tetragonal GaHf2SbTe2 (P-4m2, no. 115) by DFT-PBEsol => electron-phonon resistivity at 300 K 38.5 μΩ cm
tetragonal RbCu4PoS2 (P4/mmm, no. 123) by DFT (r2SCAN) => electron-phonon resistivity at 300 K 55.9 μΩ cm
B19 AuCd (Pmma) by DFT-PBEsol => electron-phonon resistivity at 300 K 6.3 μΩ cm
Li6TlSb (R-3m) by DFT-PBEsol => electron-phonon resistivity at 300 K 25.6 μΩ cm
Zr2SnB2 (P-6m2) by DFT (r2SCAN) => electron-phonon resistivity at 300 K 9.6 μΩ cm
tetragonal BaIn4 (I4/mmm, no. 139) by DFT-PBEsol => electron-phonon resistivity at 300 K 27.3 μΩ cm
cubic LiCaAuPb (F-43m, no. 216) by DFT-PBEsol => electron-phonon resistivity at 300 K 57.2 μΩ cm
cubic Li2PtGa (F-43m, no. 216) by DFT-PBEsol => electron-phonon resistivity at 300 K 8.5 μΩ cm
rhombohedral Ti3Au2C2 (R-3m, no. 166) by DFT (r2SCAN) => electron-phonon resistivity at 300 K 38.3 μΩ cm
Zr2SiSb3 (P-4m2) by DFT (r2SCAN) => electron-phonon resistivity at 300 K 29.8 μΩ cm
YIn2 (Cmmm) by DFT (r2SCAN) => electron-phonon resistivity at 300 K 24.4 μΩ cm
CaRh2P2 (I4/mmm) by DFT-PBEsol => electron-phonon resistivity at 300 K 54.3 μΩ cm
tetragonal LaPd3 (I4/mmm, no. 139) by DFT (r2SCAN) => electron-phonon resistivity at 300 K 33.9 μΩ cm
orthorhombic SrMg4Si (Cmcm, no. 63) by DFT (r2SCAN) => electron-phonon resistivity at 300 K 17.7 μΩ cm
orthorhombic HoScB4 (Pbam, no. 55) by DFT (r2SCAN) => electron-phonon resistivity at 300 K 56.3 μΩ cm
cubic VMo2Re (Fm-3m, no. 225) by DFT-PBEsol => electron-phonon resistivity at 300 K 8.4 μΩ cm
PtTe (R-3m) by DFT (r2SCAN) => electron-phonon resistivity at 300 K 24.9 μΩ cm
hexagonal WCoP2 (P63/mmc, no. 194) by DFT-PBEsol => electron-phonon resistivity at 300 K 25.6 μΩ cm
rock-salt thorium monoarsenide by DFT-PBEsol => electron-phonon resistivity at 300 K 14.2 μΩ cm
tetragonal AcPdSi3 (I4mm, no. 107) by DFT (r2SCAN) => electron-phonon resistivity at 300 K 16.8 μΩ cm
orthorhombic ScRhPd4H4 (Cmmm, no. 65) by DFT-PBEsol => electron-phonon resistivity at 300 K 29.4 μΩ cm
tetragonal NbGeSb (P4/nmm, no. 129) by DFT-PBEsol => electron-phonon resistivity at 300 K 35.1 μΩ cm
L21 ScNi2Al by DFT (r2SCAN) => electron-phonon resistivity at 300 K 13.4 μΩ cm
trigonal YAuSiH (P-3m1, no. 164) by DFT (r2SCAN) => electron-phonon resistivity at 300 K 37.7 μΩ cm
cubic Li2NiSi (F-43m, no. 216) by DFT-PBEsol => electron-phonon resistivity at 300 K 7.4 μΩ cm
BaCaAu2 (Pmmn) by DFT-PBEsol => electron-phonon resistivity at 300 K 23.4 μΩ cm
trigonal Ni4Be3Si3 (P3m1, no. 156) by DFT (r2SCAN) => electron-phonon resistivity at 300 K 7.9 μΩ cm
cubic ordered Hf0.5Ti0.5Os (Fm-3m, no. 225) by DFT (r2SCAN) => electron-phonon resistivity at 300 K 5.7 μΩ cm
CaThAl4C4 (P-3m1) by DFT (r2SCAN) => electron-phonon resistivity at 300 K 62.6 μΩ cm
ReB2-type tungsten diboride by DFT (r2SCAN) => electron-phonon resistivity at 300 K 10.5 μΩ cm
tetragonal BaPd2P2 (P4/mmm, no. 123) by DFT-PBEsol => electron-phonon resistivity at 300 K 21.8 μΩ cm
rhombohedral LiCu2 (R-3m, no. 166) by DFT-PBEsol => electron-phonon resistivity at 300 K 4.7 μΩ cm